Calculated properties

NaLi2LaP2 (space group No. 164) | r2SCAN | electron band mass 0.49 m_0